Calculated properties

r²SCAN+rVV10 predicts that Ag2CdSiTe3Se (P1) (temperature: 300) has a lattice contribution to the c-axis thermal conductivity at room temperature from Boltzmann transport theory at the r2SCAN level of 0.39 W/m·K. DFT-r2SCAN gives ordered CdTe0.8S0.2 (I-4) (temperature: 300) a lattice contribution to the c-axis thermal conductivity at room temperature from Boltzmann transport theory at the r2SCAN level of 3.73 W/m·K. DFT-r2SCAN gives ZnBe2Te3 (Imm2) (temperature: 300) a lattice contribution to the c-axis thermal conductivity at room temperature from Boltzmann transport theory at the r2SCAN level of 19.53 W/m·K. DFT-r2SCAN gives Hf2ZrN4 (C2/m) (temperature: 300) a lattice contribution to the c-axis thermal conductivity at room temperature from Boltzmann transport theory at the r2SCAN level of 10.88 W/m·K. DFT-r2SCAN gives MgGeTeO6 (P312) (temperature: 300) a lattice contribution to the c-axis thermal conductivity at room temperature from Boltzmann transport theory at the r2SCAN level of 7.15 W/m·K and a r2SCAN gain in phonon thermal conductivity at room temperature with all elements monoisotopic of 2.8 %. DFT-r2SCAN predicts that Y4Zr3O12 (P1) (temperature: 300) has a lattice contribution to the c-axis thermal conductivity at room temperature from Boltzmann transport theory at the r2SCAN level of 3.09 W/m·K. DFT-r2SCAN predicts that ordered Mg0.8Zn0.2Se (P2_1) (temperature: 300) has a lattice contribution to the c-axis thermal conductivity at room temperature from Boltzmann transport theory at the r2SCAN level of 11.81 W/m·K. DFT-r2SCAN gives Mg2CdZn2S5 (Cmc2_1) (temperature: 300, grain: 20) a lattice contribution to the c-axis thermal conductivity at room temperature from Boltzmann transport theory at the r2SCAN level of 9.23 W/m·K. DFT-r2SCAN predicts that ordered Mg0.5Hg0.5Se (I-42d) (temperature: 300) has a lattice contribution to the c-axis thermal conductivity at room temperature from Boltzmann transport theory at the r2SCAN level of 0.83 W/m·K. r²SCAN+rVV10 gives La2GeCl2 (R-3m) (temperature: 300) a lattice contribution to the c-axis thermal conductivity at room temperature from Boltzmann transport theory at the r2SCAN level of 0.88 W/m·K. r²SCAN+rVV10 predicts that CuBe2GaTe4 (I-4) (temperature: 300) has a lattice contribution to the c-axis thermal conductivity at room temperature from Boltzmann transport theory at the r2SCAN level of 18.01 W/m·K. DFT-r2SCAN predicts that ScAlCO (R-3m) (temperature: 300) has a lattice contribution to the c-axis thermal conductivity at room temperature from Boltzmann transport theory at the r2SCAN level of 16.77 W/m·K. r²SCAN+rVV10 predicts that ZnBeTe2 (I-42d) (temperature: 300) has a lattice contribution to the c-axis thermal conductivity at room temperature from Boltzmann transport theory at the r2SCAN level of 15.90 W/m·K. r²SCAN+rVV10 gives ordered Ga0.5Al0.5Sb (P-4m2) (temperature: 300) a lattice contribution to the c-axis thermal conductivity at room temperature from Boltzmann transport theory at the r2SCAN level of 38.98 W/m·K. r²SCAN+rVV10 predicts that ScGe3Te6 (P-1) (temperature: 300) has a lattice contribution to the c-axis thermal conductivity at room temperature from Boltzmann transport theory at the r2SCAN level of 0.52 W/m·K. r²SCAN+rVV10 predicts that ordered Mg0.5Zn0.5S (Pna2_1) (temperature: 300) has a lattice contribution to the c-axis thermal conductivity at room temperature from Boltzmann transport theory at the r2SCAN level of 13.57 W/m·K.